Q: What does a mean-field microkinetic model on rev-vdW-DF2 (worse than guessing on published processes) give for thermal ALD of CoSi2 on Co/Si-terminated CoSi2(110) from Co(CH2CHCH2)(CO)3, then SiH2Cl2 (doses: 10 Pa for 2 s then 100 Pa for 10 s, with 5 s purges) (remark: this model missed its lab check; the model has no sink for the precursor's carbon, so any that stays limits growth; some by-products' volatility is assumed; saturation is unsure, as dense layers rebuild the surface; no growth of CoSi2, with solid C favoured; that may be false, as this functional puts deposition too far uphill; not yet steady)?
A: The net Co gain per ALD cycle at a substrate temperature of 400 °C is 0.024 atoms/nm² and the net Si gain per ALD cycle at a substrate temperature of 400 °C is 0.049 atoms/nm².

Q: What does r2SCAN on HSE06 geometries give for a complex of F at the O position and B at the Mg position in magnesia (MgO) [Fm-3m, #225] (charge +1, spin 1/2, about Cs symmetry, nucleus: F with 5 Mg at 2.00 to 2.20 Å, part of the defect, 2.75 Å from the atom with the most spin) (remark: in a test radical the isotropic part was over 25% off the all-electron value)?
A: The a_iso(¹⁹F) is 380 MHz and the anisotropic hf coupling A_aniso of ¹⁹F (A∥ = A_iso + 2A_aniso) is 30.1 MHz.

Q: What does LAK on r2SCAN geometries give for InAs (F-43m) with F on 3.12% of the As sites (5.6×10²⁰ cm⁻³) (periodic array of neutral dopants, at the undoped r2SCAN+rVV10 lattice, site symmetry mm2, no spin-orbit coupling) (remark: not checked against measurements; other states lie between the host-like edges)?
A: The energy separation of filled and empty bands in the doped crystal at the calculated k-points is 0.848 eV.

Task: estimate the HSE06-D3(BJ)//r2SCAN+rVV10 result for the reaction H(g) + NH2* → NH* + H2(g) (abstraction by a radical) at a surface C atom at a step's edge on stepped (0001) surface of 4H-SiC (bilayer step height), all other surface sites capped by H (H adsorbed on a neighbouring C atom, 2.62 nm² slab cell) (remark: not checked against measurements).
Answer: ΔE_ads before reaction (negative if bound) -0.05 eV, product-complex energy relative to the separated reactants (products adsorbed, not yet desorbed) -0.53 eV and desorption energy of the gaseous product 0.08 eV

Task: estimate the HSE06 hybrid DFT result for N on O's site in amorphous In-Ga-Zn oxide (In:Ga:Zn = 1:1:4) (at an O site originally bonded to Ga at 1.83 Å, Zn at 1.98 Å, In at 2.05 Å) (remark: a learned potential made the glass; not checked against measurements, and a related check on crystals missed; one site in one model; includes a lasting rearrangement of the glass).
Answer: (−/+) level relative to the valence band maximum 1.97 eV

Q: What does harmonic transition-state theory on RPBE//rev-vdW-DF2 give for the reaction Ir(C2H4)2(acac)* → Ir(CH3C(O)CC(CH3)O)(C2H4)2* + H* on Ir(211) precovered with 2.2 Si per nm² (1.82 nm² cell, acac: acetylacetonate) (remark: an adsorbed state may be short-lived; may be too fast, as any rise to the separated fragments isn't counted)?
A: The log10 of the rate constant of the forward reaction in s⁻¹ at 200 °C is 3.7, the log10 of the rate constant of the forward reaction in s⁻¹ at 300 °C is 5.3 and the log10 of the rate constant of the forward reaction in s⁻¹ at 400 °C is 6.5.

Task: estimate the r2SCAN meta-GGA result for a complex of Si at the Al position and Ga at the Al position in sapphire (aluminium oxide) (charge state +1) (remark: such values missed their lab check).
Answer: initial-state chemical shift of the oxygen 1s binding energy for one atom 0.8 Å from the centre of the defect, referenced to the perfect lattice 0.88 eV, initial-state chemical shift of the oxygen 1s binding energy for one atom 2.0 Å from the centre of the defect, referenced to the perfect lattice 0.42 eV, initial-state chemical shift of the oxygen 1s binding energy for one atom 2.1 Å from the centre of the defect, referenced to the perfect lattice 0.61 eV, initial-state chemical shift of the oxygen 1s binding energy for one atom 2.2 Å from the centre of the defect, referenced to the perfect lattice 0.92 eV, initial-state chemical shift of the oxygen 1s binding energy for one atom 2.5 Å from the centre of the defect, referenced to the perfect lattice 0.88 eV and initial-state chemical shift of the oxygen 1s binding energy for one atom 2.7 Å from the centre of the defect, referenced to the perfect lattice 0.47 eV

Task: estimate the r2SCAN on HSE06 geometries result for a complex of a Ga monovacancy and B at the Ga position in zinc blende gallium(III) arsenide (0 charge state, S = 3/2, symmetry close to Cs) (remark: the ground state is unsure).
Answer: integrated spin density summed over all As sites 2.60 electrons, integrated spin density summed over all B sites 0.01 electrons and integrated spin density summed over all Ga sites 0.39 electrons

Task: estimate the rev-vdW-DF2 result for interstitial P in the subsurface of Al/Ni-terminated NiAl(110) (areal phosphorus concentration 1.4 nm⁻², lowest-energy configuration with the atom 2.15–4.3 Å below the surface) (remark: a host atom moved far off its site; metastable, as a structure with a displaced host atom lies lower).
Answer: P height above the topmost atoms of the clean surface -2.86 angstrom, distance between P and the closest Ni atom 2.14 angstrom, distance between P and the closest Al atom 2.22 angstrom and P Bader charge -1.25 e

Task: estimate the r2SCAN + T-matrix and Boltzmann transport result for Ag on In's site in ZnInGaO4 [R3m] (ordered model, neutral, 2 unpaired electrons, 1e20 defects/cm³) (remark: this method missed its lab check; leaves out scattering by the defect's spin or reorientation; the change in the bonds probably reaches beyond the atoms calculated; the real, disordered material conducts heat much less well).
Answer: mean phonon scattering rate at 0.5 THz due solely to defect-induced IFC changes 0.0093 ns⁻¹, mean phonon scattering rate at 1 THz due solely to defect-induced IFC changes 0.15 ns⁻¹, mean phonon scattering rate at 1.5 THz due solely to defect-induced IFC changes 0.88 ns⁻¹, mean phonon scattering rate at 2 THz due solely to defect-induced IFC changes 2.2 ns⁻¹, mean phonon scattering rate at 3 THz due solely to defect-induced IFC changes 51 ns⁻¹ and mean phonon scattering rate at 4 THz due solely to defect-induced IFC changes 13 ns⁻¹

Q: What does binary-encounter-Bethe (BEB) theory on Hartree-Fock orbitals with an ωB97M-V threshold give for gaseous S(OH)(OiPr) (name: hydroxo(isopropoxo)sulfur) (remark: this method missed its lab check)?
A: The maximum total electron-impact ionization cross section is 14.0 Å².

Q: What does r2SCAN meta-GGA give for an In atom (bonded to 6 O; 3.97 Å from the defect) at interstitial H (charge -1; as H on metal; nearest metals In at 1.8 Å, Zn at 2.6 Å, In at 3.1 Å, Zn at 3.1 Å and Zn at 3.1 Å) in amorphous indium-zinc oxide (1:1 In:Zn) (remark: such values missed their lab check, which had only other elements; a learned potential made the glass; usually not the lowest form at this charge; the sign means little, as η is near 1)?
A: The ¹¹⁵In quadrupole coupling C_Q (eQV_zz/h) is -71 MHz and the EFG tensor asymmetry is 0.94.

Q: What does r2SCAN meta-GGA give for the Σ5 (210)[001] symmetric tilt grain boundary in L12 Al3Sc (tensile test normal to the boundary, 0 K, zero in-plane strain, 56-site bicrystal, min. width 4.1 Å, GB separation 13 Å) (remark: not checked against measurements)?
A: The relative change in ideal tensile strength versus bulk loaded along the same direction in the primitive cell is -24.6 %.

Task: estimate the HSE06 hybrid DFT result for interstitial O near the interface of amorphous Al2O3 on amorphous SiO2 (2.7 Å into the amorphous Al2O3 from interface 1, bonded to 1 Al + 1 Si at charge 0, bonded to 3 Al at charge -2, Fermi level at the VBM of amorphous Al2O3, against O2 molecules) (remark: one site in one model; includes a wider rearrangement of the stack; not converged with the cell's size; not checked against measurements).
Answer: defect formation energy in charge state -2 3.86 eV

Q: What does r2SCAN+rVV10 give for the removal of one surface atom as Ag(g) on bare Ag(111) following nitrogen adsorption, 10.4 × 10¹⁴ cm⁻² N added (0.86 nm² slab cell) (remark: not checked against measurements; a rebuilt layer, which a real surface needn't reach; an upper bound)?
A: The energy of removal at the most favourable site found, using surface ligands where any are needed is 3.89 eV.

Q: What does scalar-relativistic r2SCAN give for an isolated pair of neutral Lu and Re atoms (lowest electronic state found)?
A: The highest occupied molecular orbital energy at a separation of 0.4 Å is -3.45 eV, the highest occupied molecular orbital energy at a separation of 0.45 Å is -3.33 eV, the highest occupied molecular orbital energy at a separation of 0.5 Å is -2.16 eV, the highest occupied molecular orbital energy at a separation of 0.6 Å is -4.63 eV, the highest occupied molecular orbital energy at a separation of 0.7 Å is -5.00 eV and the highest occupied molecular orbital energy at a separation of 0.8 Å is -6.10 eV.